Calculations on CsLiAgCl₂I [P2₁] with HSE06 hybrid DFT (remark: doubtful: it includes the strain energy of another functional's geometry) yield a CsLi₂Cl₂I–CsAg₂Cl₂I mixing energy (P21/m endmembers as reference) of 1.186 meV per atom.